DFT results

| formula | space group | case | theory | remark | result |
|---|---|---|---|---|---|
| a vacancy of N in free-standing monolayer ZrNCl (β) | - | - | HSE06 | such values missed their lab check | (+1/+2) thermodynamic transition level above the valence band edge 0.79 eV; (+1/+2) thermodynamic transition level below the conduction band edge 2.10 eV; (+2/+1) charge transition level relative to the vacuum level -6.63 eV |
| fifth transition state in the aqueous cleavage of the Si-N bond of Si(NH2)3-NHSiH3 (a cluster model of silicon nitride) by two HF | - | 3 further explicit waters, etchant at 1 mol/L, its parts already together, associative path; at this point: H transfer | ωB97M-V/SMD//B3LYP-D4 | - | Si-N Wiberg bond order (bond to the leaving group) 0.46; q_IAO(central Si) 1.80 e; q_IAO(leaving N) -0.93 e |
| CHOH adsorbed on the Mo(110) surface precovered with 6.2 × 10^14 O atoms/cm² | - | surface cell area 1.12 nm² | optB88-vdW//rev-vdW-DF2 | the same calculation in rev-vdW-DF2 missed its lab check on clean surfaces | formation energy taking CH4(g), H2O(g) and H2(g) as reference states 1.22 eV |
| reaction Ru(MeCp)2(g) + CH3CH(CH3)OH(g) → Ru(s) + CH3C(CH3)O(g) + 4 CH3CCH(g) | - | - | r2SCAN+rVV10//rev-vdW-DF2 | this method missed its lab check, putting depositions too far uphill | ΔEel for the reaction 7.65 eV; Gibbs free energy of reaction at 200 °C and 1 bar partial pressure of each gas 4.38 eV; Gibbs free energy of reaction at 300 °C and 1 bar partial pressure of each gas 3.78 eV; Gibbs free energy of reaction at 400 °C and 1 bar partial pressure of each gas 3.18 eV |
| disordered RuO2 adlayer on Ru(0001) with surface OH coverage of 3.8 per nm² (model of native RuOx on Ru) | - | MoOCl4 adsorbed, 1.57 nm² supercell | r2SCAN+rVV10 | includes a rearrangement of the surface; its electronic state is in doubt; one patch of a glass that a learned potential made | supercell dipole moment change due to adsorption, positive when the positive end points to the vacuum -0.56 e Å; ΔWF upon adsorption 0.65 eV |
| O interstitial in amorphous In-Ga-Zn-O (In:Ga:Zn = 2:1:1) | - | at the position where it settles into a peroxide moiety at charge 0, one O threefold coordinated by In at 2.25, 2.27 and 2.28 Å, the other twofold at 2.15 and 2.59 Å | r2SCAN | a learned potential made the glass; not checked against measurements, and a related check on crystals missed; a single hole may be bound too weakly; one site in one model; a lower form of another sort isn't counted | (-1/0) thermodynamic transition level below the conduction band edge 0.92 eV; (-2/-1) thermodynamic transition level below the conduction band edge 1.21 eV; (-1/0) thermodynamic transition level above the valence band edge 0.44 eV; (-2/-1) thermodynamic transition level above the valence band edge 0.15 eV |
| F atom transfer from adsorbed SiF3N(CH3)2 to the Si-terminated Mo3Si(110) surface, leaving SiF2N(CH3)2* | - | - | harmonic transition-state theory on optB88-vdW//rev-vdW-DF2 | the same calculation in rev-vdW-DF2 missed its lab check on barriers; the barrier may be too low, as DFT didn't follow the whole path; DFT didn't follow the whole path | log10(kf/s⁻¹) at 200 °C 6.2; log10(kf/s⁻¹) at 300 °C 7.0; log10(kf/s⁻¹) at 400 °C 7.5; log10 of the backward rate constant in site⁻¹ s⁻¹ at 300 °C and unit coverages 1.7; log10 γ at 300 °C, γ = reaction probability per gas-surface collision -4.8 |
| Cu | Fm-3m | interstitial P | LAK + defect scattering theory | a host atom left its site as it relaxed | residual resistivity increase per at.% of defects, dilute limit 9.81 μΩ cm per at.% |
| NbC | Fm-3m | Ru on C's site | r2SCAN | not checked against measurements | dissolution energy of Ru with bulk Ru and diamond as reference states 4.85 eV |
| single gas-phase pair of neutral Sr and Ag atoms | - | lowest state found, a positive value means Ag is the positive end of the dipole | scalar-relativistic r2SCAN | - | dipole moment function μ(R) at R = 1.3 Å -6.34 D; dipole moment function μ(R) at R = 1.4 Å -6.45 D; dipole moment function μ(R) at R = 1.5 Å -6.48 D; dipole moment function μ(R) at R = 1.6 Å -1.27 D; dipole moment function μ(R) at R = 1.8 Å -1.50 D; dipole moment function μ(R) at R = 2 Å -1.63 D |
| gas-phase reaction CoCp(C2Me2)(CO) → CoCp(C2Me2) + CO | - | C2Me2: 2-butyne | r2SCAN-D4//PBE0-D3(BJ) | this method missed its lab check; a ground state's spin is unsure | bond dissociation enthalpy (BDE) at 298 K 144.4 kJ/mol |
| thermal ALD of RhAl on Al/Rh-terminated RhAl(110) using sequential pulses of Rh(acac)(CO)2, Al(CH3)2Cl and H2 | - | doses: 10 Pa for 2 s then 100 Pa for 10 s then 100 Pa for 10 s, with 5 s purges, acac: acetylacetonate | a mean-field microkinetic model on rev-vdW-DF2 (worse than guessing on published processes) | this model missed its lab check; the model has no sink for the precursor's carbon, so any that stays limits growth; saturation is unsure, as dense layers rebuild the surface; self-limited growth, with solid Al2O3 favoured | net areal density of Al atoms added per cycle at 100 °C 2.9 atoms/nm²; net areal density of Rh atoms added per cycle at 100 °C 2.9 atoms/nm²; net areal density of Al atoms added per cycle at 200 °C 4.2 atoms/nm²; net areal density of Rh atoms added per cycle at 200 °C 4.2 atoms/nm²; net areal density of Al atoms added per cycle at 300 °C 3.6 atoms/nm²; net areal density of Rh atoms added per cycle at 300 °C 3.5 atoms/nm² |